Relaxed structures from a DFT study of S on Zn's site at the Zn core of the 30° Shockley partial in ZnS (F-43m)

They can include metastable forms and reference structures, such as a clean host or a free molecule. Learned potentials proposed many of the starting structures, and made any amorphous part.

The defect in the dipole's cell (S289Zn287, charge -2), relaxed in r2SCAN:
576
Lattice="20.4859 -18.6917 0.9476 19.2474 18.6917 -1.1336 0 0 15.2456" pbc="T T T"
S 10.459 8.913 -0.542
S 23.711 8.973 -0.453
Zn 25.909 9.763 -0.545
S 25.9 12.076 -0.501
S 14.91 5.804 -0.387
S 21.55 5.847 -0.366
Zn 17.108 6.585 -0.355
Zn 23.736 6.649 -0.432
S 17.1 8.926 -0.392
Zn 12.668 9.685 -0.446
Zn 19.3 9.717 -0.395
S 12.693 12.033 -0.446
S 19.315 12.052 -0.379
Zn 14.904 12.811 -0.384
Zn 21.519 12.853 -0.412
Zn 21.616 3.517 -0.277
S 21.556 15.182 -0.346
Zn 17.174 15.945 -0.307
S 24.025 -0.348 -0.075
Zn 19.601 0.394 -0.082
Zn 12.993 0.325 -0.014
S 22.061 -3.469 0.125
Zn 17.568 -2.725 0.103
S 15.398 -3.518 0.173
Zn 24.283 -2.684 0.193
S 26.54 -6.578 0.263
Zn 28.754 -5.781 0.34
S 28.8 -3.423 0.261
S 13.273 -6.656 0.353
Zn 11.04 -2.737 0.389
Zn 8.862 -5.844 0.546
Zn 31.073 -2.618 0.523
S 8.844 -3.545 0.634
S 35.447 -3.543 0.626
Zn 4.521 -2.705 0.735
S 31.261 -0.352 0.655
S 37.802 -0.409 0.746
S 4.59 -0.372 0.844
Zn 35.619 0.374 0.79
Zn 2.429 0.416 0.907
Zn 9.139 0.305 0.961
S 35.757 2.71 0.961
Zn 4.837 3.52 1.091
Zn 31.315 3.497 1.09
S 9.328 2.673 1.223
S 31.437 5.843 1.158
S 29.2 2.683 1.271
Zn 7.125 6.595 1.261
Zn 27.032 6.683 1.337
S 11.563 5.757 1.426
S 27.01 8.996 1.353
Zn 24.817 12.868 1.418
Zn 11.575 3.371 1.473
S 24.841 5.884 1.472
Zn 13.765 6.547 1.506
Zn 20.432 6.613 1.54
S 13.777 8.902 1.466
S 20.411 8.947 1.508
Zn 15.981 9.689 1.51
Zn 22.608 9.746 1.46
S 16.008 12.032 1.521
S 22.611 12.072 1.486
Zn 18.214 12.825 1.53
S 16.117 2.708 1.619
S 22.721 2.738 1.641
Zn 18.302 3.489 1.644
Zn 24.888 3.556 1.567
S 18.239 5.827 1.556
S 18.266 15.161 1.592
Zn 20.475 15.967 1.569
S 20.705 -0.394 1.837
S 26.72 -0.297 1.813
Zn 16.311 0.373 1.83
Zn 22.871 0.411 1.81
S 14.166 -0.416 1.895
S 23.089 -15.938 2.018
Zn 18.7 -15.174 2.046
S 18.695 -3.505 2.015
Zn 20.883 -2.725 2.002
S 18.769 -12.839 2.12
S 25.378 -12.826 2.12
Zn 20.971 -12.046 2.098
S 20.996 -9.708 2.123
Zn 23.203 -8.926 2.135
S 16.561 -6.624 2.149
S 23.209 -6.585 2.109
Zn 18.749 -5.834 2.096
S 25.468 -3.462 2.105
Zn 14.265 -2.735 2.074
Zn 14.379 -12.076 2.197
S 14.392 -9.752 2.239
S 27.626 -9.739 2.207
Zn 16.579 -8.949 2.162
Zn 25.419 -5.797 2.164
Zn 29.843 -8.98 2.299
S 29.853 -6.624 2.26
Zn 12.163 -5.879 2.266
S 12.129 -3.589 2.258
Zn 27.802 -2.744 2.255
Zn 9.975 -8.947 2.381
S 9.958 -6.639 2.434
Zn 32.07 -5.861 2.399
S 32.115 -3.524 2.449
S 28.706 -0.49 2.385
Zn 34.336 -2.748 2.531
S 5.584 -3.505 2.627
Zn 7.8 -2.698 2.561
Zn 32.28 0.355 2.593
S 7.839 -0.391 2.747
S 34.498 -0.416 2.672
Zn 38.884 0.396 2.664
S 1.328 -0.386 2.805
Zn 5.71 0.408 2.756
Zn 34.647 3.492 2.866
S 5.934 2.747 2.998
S 32.47 2.691 2.952
Zn 8.204 3.436 3.114
Zn 28.194 3.57 3.112
Zn 30.334 6.633 3.065
S 8.222 5.805 3.175
S 28.129 5.894 3.218
Zn 10.449 6.542 3.316
S 10.458 8.908 3.273
Zn 25.908 9.759 3.271
S 25.899 12.073 3.314
S 12.765 2.663 3.421
S 14.909 5.802 3.423
S 21.547 5.843 3.45
Zn 23.731 6.649 3.379
S 17.099 8.925 3.418
S 23.708 8.972 3.361
Zn 12.666 9.683 3.364
Zn 19.299 9.716 3.415
S 12.693 12.033 3.362
S 19.315 12.051 3.431
Zn 14.904 12.811 3.425
Zn 21.518 12.852 3.399
S 25.985 2.805 3.488
Zn 14.953 3.452 3.503
Zn 21.61 3.511 3.543
Zn 17.107 6.583 3.455
S 21.556 15.182 3.464
Zn 17.172 15.946 3.502
S 19.432 2.719 3.565
S 10.936 -0.547 3.702
Zn 19.598 0.389 3.734
S 17.434 -0.403 3.751
S 23.842 -0.411 3.8
Zn 12.994 0.323 3.797
Zn 25.921 0.511 3.839
S 19.785 -15.959 3.946
Zn 21.995 -15.165 3.928
S 22.009 -3.506 3.921
Zn 17.562 -2.731 3.912
Zn 24.219 -2.734 3.936
S 22.063 -12.827 4.001
Zn 17.664 -12.066 4.03
Zn 24.279 -12.056 4.025
S 24.302 -9.713 4.045
Zn 19.878 -8.945 4.028
S 19.864 -6.613 4.005
Zn 22.062 -5.837 4.002
S 15.392 -3.525 3.983
S 15.472 -12.868 4.089
S 17.681 -9.734 4.063
Zn 26.52 -8.963 4.107
S 26.53 -6.617 4.078
Zn 15.44 -5.844 4.056
Zn 13.282 -8.978 4.152
S 13.267 -6.668 4.163
Zn 28.761 -5.907 4.192
S 28.82 -3.578 4.201
Zn 11.04 -2.74 4.2
S 11.079 -9.739 4.267
Zn 8.861 -5.847 4.357
S 8.844 -3.548 4.445
S 35.444 -3.541 4.434
Zn 31.035 -2.764 4.378
Zn 4.521 -2.706 4.546
Zn 29.115 0.465 4.495
S 31.247 -0.428 4.601
S 37.776 -0.406 4.558
Zn 35.588 0.376 4.583
S 4.59 -0.372 4.656
Zn 2.429 0.415 4.718
Zn 9.14 0.304 4.773
S 35.741 2.71 4.767
Zn 4.837 3.518 4.903
Zn 31.408 3.513 4.854
S 9.328 2.672 5.035
S 29.226 2.733 5.047
S 31.427 5.839 4.961
Zn 7.123 6.588 5.075
Zn 27.033 6.658 5.129
S 11.562 5.755 5.24
S 27.012 8.975 5.163
Zn 24.816 12.868 5.23
Zn 11.575 3.369 5.284
S 24.836 5.888 5.29
Zn 13.765 6.545 5.317
S 13.776 8.902 5.277
S 20.409 8.947 5.319
Zn 15.981 9.689 5.32
Zn 22.605 9.746 5.272
S 16.009 12.032 5.33
S 22.61 12.072 5.297
Zn 18.215 12.826 5.339
S 16.115 2.705 5.431
Zn 24.875 3.573 5.37
S 18.236 5.825 5.368
Zn 20.428 6.614 5.351
S 18.267 15.162 5.399
Zn 20.476 15.969 5.378
S 22.714 2.736 5.468
Zn 18.298 3.487 5.457
S 27.252 -0.379 5.626
Zn 16.31 0.37 5.643
S 14.165 -0.42 5.707
S 20.668 -0.402 5.68
Zn 22.816 0.411 5.699
S 23.089 -15.94 5.83
S 18.684 -3.513 5.828
Zn 20.871 -2.732 5.811
Zn 18.69 -15.178 5.854
S 18.76 -12.844 5.929
S 25.376 -12.829 5.933
Zn 20.964 -12.054 5.909
S 20.986 -9.717 5.935
Zn 23.193 -8.941 5.947
S 23.185 -6.603 5.918
Zn 18.741 -5.841 5.907
S 25.342 -3.497 5.883
Zn 14.263 -2.739 5.886
Zn 27.544 -2.709 5.926
Zn 14.378 -12.08 5.999
S 14.384 -9.759 6.049
S 27.626 -9.747 6.024
Zn 16.572 -8.955 5.972
S 16.554 -6.63 5.96
Zn 25.396 -5.84 5.961
Zn 29.849 -9.013 6.129
S 29.875 -6.663 6.11
Zn 12.16 -5.884 6.075
S 12.127 -3.595 6.069
Zn 9.972 -8.957 6.183
S 9.956 -6.648 6.244
Zn 32.088 -5.89 6.221
S 32.14 -3.543 6.293
Zn 34.36 -2.762 6.349
S 5.585 -3.506 6.438
Zn 7.801 -2.699 6.372
S 34.491 -0.419 6.496
Zn 32.326 0.413 6.498
Zn 38.88 0.398 6.466
S 1.324 -0.384 6.614
S 7.84 -0.392 6.558
Zn 5.713 0.409 6.565
Zn 34.671 3.507 6.679
S 5.936 2.748 6.81
S 32.468 2.727 6.775
Zn 8.205 3.435 6.927
Zn 30.34 6.636 6.874
Zn 28.147 3.546 6.951
S 8.223 5.804 6.99
S 28.141 5.863 7.016
Zn 10.451 6.535 7.135
S 10.465 8.9 7.101
Zn 25.909 9.753 7.076
S 25.899 12.068 7.123
S 12.763 2.662 7.233
S 14.907 5.801 7.234
Zn 23.726 6.652 7.195
S 17.098 8.925 7.228
S 23.707 8.973 7.174
Zn 12.674 9.675 7.181
Zn 19.297 9.718 7.225
S 12.704 12.026 7.186
S 19.315 12.052 7.24
Zn 14.915 12.805 7.24
Zn 21.518 12.855 7.208
S 25.995 2.748 7.266
Zn 14.95 3.451 7.314
S 21.542 5.849 7.264
Zn 17.104 6.584 7.265
S 21.558 15.184 7.273
Zn 17.185 15.945 7.315
S 19.428 2.722 7.382
Zn 21.603 3.521 7.36
S 10.935 -0.55 7.514
Zn 26.148 0.434 7.497
S 17.424 -0.404 7.573
S 23.998 -0.393 7.579
Zn 12.993 0.321 7.609
Zn 19.581 0.393 7.573
Zn 21.995 -15.163 7.737
S 22.001 -3.497 7.736
Zn 17.56 -2.732 7.727
S 19.783 -15.957 7.753
S 22.064 -12.824 7.812
Zn 17.668 -12.06 7.84
Zn 24.281 -12.051 7.837
Zn 19.878 -8.942 7.84
S 19.863 -6.61 7.817
Zn 22.061 -5.833 7.815
S 15.391 -3.526 7.797
Zn 24.199 -2.728 7.763
S 15.471 -12.858 7.9
S 17.681 -9.73 7.874
S 24.307 -9.705 7.856
Zn 26.526 -8.946 7.917
S 26.531 -6.59 7.883
Zn 15.438 -5.845 7.868
S 28.75 -3.438 7.882
Zn 13.281 -8.978 7.962
S 13.265 -6.669 7.974
Zn 28.746 -5.812 7.961
Zn 11.04 -2.742 8.011
S 11.076 -9.741 8.076
Zn 8.861 -5.849 8.166
Zn 30.995 -2.769 8.173
S 8.844 -3.55 8.256
S 35.457 -3.544 8.251
Zn 4.522 -2.704 8.356
S 31.2 -0.406 8.419
S 37.784 -0.406 8.367
Zn 35.605 0.385 8.398
S 4.593 -0.37 8.465
Zn 2.434 0.419 8.522
Zn 9.141 0.303 8.585
S 35.748 2.716 8.579
Zn 4.84 3.524 8.713
Zn 31.458 3.581 8.698
S 9.328 2.671 8.848
S 31.44 5.885 8.78
Zn 29.261 0.612 8.891
S 29.243 2.86 8.917
Zn 7.127 6.601 8.886
Zn 27.037 6.651 8.932
S 27.015 8.968 8.966
Zn 24.816 12.87 9.038
Zn 11.576 3.367 9.098
S 11.565 5.752 9.056
S 24.847 5.865 9.086
Zn 13.767 6.542 9.131
S 13.782 8.897 9.092
S 20.406 8.953 9.131
Zn 15.985 9.685 9.133
Zn 22.601 9.755 9.079
S 16.016 12.028 9.143
S 22.609 12.079 9.108
S 16.111 2.707 9.244
Zn 24.895 3.544 9.163
S 18.232 5.83 9.18
Zn 20.421 6.621 9.163
Zn 18.22 12.824 9.152
S 18.276 15.16 9.21
Zn 20.483 15.97 9.19
S 22.73 2.732 9.266
Zn 18.292 3.494 9.27
S 27.323 -0.378 9.442
S 14.161 -0.419 9.522
S 20.728 -0.39 9.478
Zn 16.303 0.373 9.462
Zn 22.898 0.406 9.47
S 23.092 -15.936 9.638
S 18.692 -3.503 9.642
Zn 20.876 -2.721 9.632
Zn 18.701 -15.171 9.664
S 18.764 -12.837 9.74
S 25.38 -12.822 9.744
Zn 20.969 -12.048 9.72
S 20.992 -9.71 9.745
S 23.192 -6.591 9.729
Zn 18.748 -5.832 9.721
S 25.362 -3.475 9.693
Zn 14.265 -2.738 9.7
Zn 14.399 -12.055 9.816
S 27.627 -9.73 9.833
Zn 16.582 -8.943 9.785
Zn 23.198 -8.932 9.758
S 16.56 -6.62 9.772
Zn 25.401 -5.824 9.775
Zn 27.581 -2.733 9.752
S 14.391 -9.74 9.862
Zn 29.843 -8.97 9.929
S 29.855 -6.604 9.889
Zn 12.161 -5.882 9.887
S 12.129 -3.593 9.882
Zn 9.973 -8.954 9.995
Zn 32.082 -5.874 10.029
S 9.957 -6.647 10.054
S 32.121 -3.522 10.082
S 5.584 -3.504 10.249
Zn 34.356 -2.762 10.156
Zn 7.8 -2.698 10.182
S 34.5 -0.416 10.297
Zn 32.353 0.428 10.346
Zn 38.903 0.404 10.267
S 1.34 -0.384 10.42
S 7.838 -0.391 10.369
Zn 5.712 0.411 10.377
Zn 34.69 3.52 10.498
S 32.484 2.742 10.594
S 5.935 2.751 10.621
Zn 8.205 3.44 10.737
Zn 30.35 6.662 10.708
S 8.223 5.811 10.799
S 28.142 5.913 10.841
Zn 28.142 3.613 10.864
Zn 10.449 6.55 10.941
S 10.459 8.918 10.898
Zn 25.91 9.758 10.879
S 25.9 12.072 10.929
S 12.764 2.663 11.046
S 14.909 5.802 11.049
Zn 23.725 6.66 10.982
S 17.1 8.927 11.044
S 23.708 8.979 10.974
Zn 12.672 9.68 10.988
Zn 19.299 9.72 11.04
S 12.701 12.03 10.986
Zn 14.913 12.805 11.047
Zn 21.519 12.855 11.023
S 26.006 2.759 11.073
Zn 14.95 3.454 11.129
S 21.544 5.85 11.065
Zn 17.105 6.586 11.081
S 19.316 12.054 11.056
S 21.557 15.185 11.088
Zn 17.187 15.945 11.121
S 19.43 2.724 11.184
Zn 21.605 3.52 11.156
S 10.933 -0.547 11.325
Zn 26.19 0.453 11.336
S 17.441 -0.398 11.377
S 24.04 -0.381 11.382
Zn 12.991 0.324 11.423
Zn 19.604 0.395 11.364
Zn 22.003 -15.157 11.547
S 22.021 -3.486 11.55
Zn 17.571 -2.725 11.544
S 19.791 -15.952 11.561
S 22.069 -12.818 11.622
Zn 24.285 -12.043 11.648
S 19.873 -6.601 11.629
Zn 22.072 -5.823 11.63
S 15.4 -3.518 11.61
Zn 24.221 -2.717 11.588
S 15.481 -12.846 11.713
Zn 17.679 -12.052 11.654
S 17.689 -9.722 11.685
S 24.311 -9.697 11.668
Zn 19.887 -8.934 11.652
Zn 26.528 -8.933 11.73
S 26.534 -6.576 11.695
Zn 15.446 -5.836 11.682
S 28.757 -3.421 11.703
Zn 13.288 -8.965 11.779
S 13.271 -6.657 11.787
Zn 28.75 -5.797 11.778
Zn 11.039 -2.739 11.822
S 11.082 -9.719 11.891
Zn 8.862 -5.846 11.977
S 35.461 -3.547 12.049
Zn 31.011 -2.744 11.992
S 8.844 -3.548 12.067
Zn 4.522 -2.703 12.169
S 31.22 -0.392 12.227
S 37.821 -0.408 12.162
Zn 35.655 0.397 12.187
S 4.592 -0.37 12.278
Zn 2.432 0.419 12.339
Zn 9.139 0.305 12.396
S 35.762 2.726 12.389
Zn 4.839 3.525 12.525
Zn 31.474 3.588 12.541
S 31.45 5.897 12.598
S 9.328 2.674 12.658
Zn 7.126 6.604 12.697
S 29.259 2.892 12.768
Zn 27.029 6.689 12.758
S 27.013 9 12.778
Zn 24.818 12.868 12.849
Zn 29.337 0.646 12.901
Zn 11.574 3.372 12.908
Zn 24.871 3.598 12.946
S 11.563 5.758 12.862
S 24.837 5.908 12.881
Zn 13.766 6.547 12.942
S 13.779 8.903 12.902
S 20.411 8.95 12.942
Zn 15.982 9.69 12.946
Zn 22.608 9.747 12.893
S 22.612 12.073 12.92
S 18.239 5.83 12.991
Zn 20.431 6.617 12.974
S 16.01 12.033 12.957
Zn 18.215 12.827 12.966
S 18.267 15.163 13.025
Zn 20.476 15.97 13.004
S 16.116 2.709 13.054
S 22.724 2.741 13.062
Zn 18.3 3.493 13.079
S 14.166 -0.415 13.33
S 20.729 -0.387 13.277
S 27.348 -0.344 13.269
Zn 16.31 0.376 13.265
Zn 22.894 0.415 13.261
S 23.091 -15.935 13.451
Zn 18.711 -15.165 13.476
Zn 20.976 -12.041 13.532
S 23.202 -6.581 13.543
Zn 18.757 -5.825 13.535
S 18.71 -3.496 13.456
S 25.378 -3.459 13.515
Zn 14.266 -2.733 13.51
Zn 20.902 -2.717 13.456
S 18.773 -12.832 13.552
S 25.38 -12.82 13.555
Zn 14.407 -12.048 13.635
S 20.998 -9.704 13.557
S 27.627 -9.728 13.643
Zn 16.589 -8.936 13.598
Zn 23.204 -8.923 13.571
S 16.569 -6.613 13.584
Zn 25.411 -5.81 13.596
Zn 27.593 -2.708 13.603
S 14.4 -9.732 13.674
Zn 29.842 -8.966 13.737
S 29.856 -6.605 13.695
Zn 12.165 -5.876 13.701
S 12.13 -3.587 13.692
Zn 9.976 -8.942 13.814
Zn 32.083 -5.87 13.835
S 9.959 -6.635 13.867
S 32.14 -3.533 13.876
Zn 34.362 -2.761 13.958
Zn 7.8 -2.698 13.994
S 5.585 -3.505 14.06
S 34.605 -0.431 14.071
Zn 38.89 0.4 14.093
S 1.333 -0.384 14.236
S 7.838 -0.39 14.181
Zn 5.711 0.41 14.19
Zn 32.471 0.401 14.173
Zn 34.684 3.521 14.316
S 5.934 2.75 14.432
S 32.505 2.739 14.409
Zn 8.204 3.439 14.548
Zn 30.352 6.665 14.534
S 8.223 5.808 14.608
S 28.137 5.959 14.651
Zn 10.448 6.547 14.75
S 25.979 2.9 14.849
Zn 28.188 3.659 14.767
S 12.765 2.665 14.855
Zn 14.953 3.455 14.939
Zn 26.16 0.638 15.029
S 19.436 2.724 14.995
S 10.935 -0.545 15.136
S 17.438 -0.398 15.183
S 19.789 -15.954 15.377
Zn 22 -15.159 15.361
S 22.069 -12.82 15.435
S 19.884 -6.593 15.441
Zn 22.084 -5.807 15.447
S 15.49 -12.843 15.526
Zn 17.682 -12.049 15.468
Zn 24.285 -12.044 15.46
S 17.695 -9.718 15.498
S 24.312 -9.698 15.479
Zn 19.892 -8.927 15.465
Zn 26.529 -8.931 15.542
Zn 15.447 -5.836 15.492
Zn 13.292 -8.963 15.593
S 11.087 -9.712 15.705
